Computed values

When Sn2Ge3 (space group C2/m) is calculated with PBEsol, the enthalpy of formation is 0.0 eV atom⁻¹.

We ran r2SCAN on Mg₂CdZnSe₄ (space group #8) (+1.6% biaxial (001) strain at constant perpendicular cell length) and found that its static relative permittivity is 9.